{"formula": "In₂AsTe", "sg": "No. 164", "xc": "r2SCAN+rVV10", "E_f [eV/atom]": -0.37}
{"formula": "CuGaSi₂P₄", "sg": "No. 121", "xc": "r2SCAN", "E_f [eV/atom]": -0.33}